We ran r2SCAN+rVV10 on the etch step (*O)3Si(OH) + H2O(g) + NH3(g) → (*O)2Si(OH)2 + *OH + NH3(g) (H2O breaking the Si-O back bond, with NH3 as the proton's relay) on noncrystalline SiO2 surface with 4.1 OH per 100 Å² (initial coordination shell of the reacting Si: 4 O at 1.59, 1.62, 1.64 and 1.65 Å, scissile bond 1.62 Å, supercell area 1.45 nm²) (remark: this method missed its lab check on barriers; one patch of a glass that a learned potential made; one site of one small amorphous model; the saddle covers only part of the step; the surface is metastable, as it has a lower form) and found that its E_a (from the adsorbed state) is 0.98 eV, its energy of the transition state with respect to the infinitely separated reactants is -0.61 eV and its ΔE‡_rev (adsorbed products → TS) is 0.12 eV.
We ran r2SCAN+rVV10 on the reaction Si-H* + B2H6 → Si-B2H5* + H2 on 2×1-reconstructed Si(100) with both atoms of each dimer terminated by one H apiece (in-plane cell area 1.18 nm²) (remark: this method missed its lab check on barriers; a lower path may exist; other bonds change too) and found that its activation barrier relative to the adsorbed state is 1.44 eV and its energy of the transition state with respect to the separated reactants is 1.26 eV.